First-principles data

Crystal & Space group & System & Theory & Result \\
\hline
InLaS$_{3}$ & Pnma & - & r2SCAN & hydrostatic pressure coefficient of the energy gap 2.7 meV/GPa; computed dE_g/d ln V -0.21 eV; computed direct-gap volume deformation potential a$_{V}$ -0.62 eV; bulk modulus under hydrostatic loading 78.9 GPa \\
C3H8ON2 & P21212 & - & r2SCAN+rVV10 shifted to the HSE06 gap & refractive index n$_{a}$ at 589 nm 1.57; index of refraction along b at a wavelength of 589 nm 1.58; refractive index n in the crystallographic c direction at λ = 589 nm 1.63 \\
AuAg$_{2}$IrBa$_{8}$ & P2/m & 193Ir Mössbauer resonance & r2SCAN & iridium isomer shift referenced to metallic iridium 3.11 mm/s \\
InAgYSr & F$\bar{4}$3m & - & r2SCAN & nearest-neighbour Sr–Ag distance 3.32 Å; nearest-neighbour Sr–In distance 3.32 Å; nearest-neighbour Y–Ag distance 3.32 Å \\
CuZnSe$_{2}$O$_{6}$ & P2$_{1}$/c & - & r2SCAN+U & V/N 11.7 A^3/atom \\
TlCaPS4 & P21/m & - & r2SCAN+rVV10 & V/N 24.2 A^3/atom \\
Ga$_{4}$Ta$_{3}$Zr$_{2}$ & P2$_{1}$/c & - & r2SCAN & shear elastic modulus 95.9 GPa; Young's modulus (Y) 240 GPa; transverse contraction ratio 0.25; ρ 10.5 g cm⁻³; bulk modulus under hydrostatic loading 161 GPa; universal elastic anisotropy (A$_{U}$) 0.05 \\
Ir$_{2}$TiMg$_{3}$ & Fd$\bar{3}$m & - & r2SCAN & 450 nm reflectance 62 %; 550 nm reflectance 55 %; 633 nm reflectance 49 %; 650 nm reflectance 48 % \\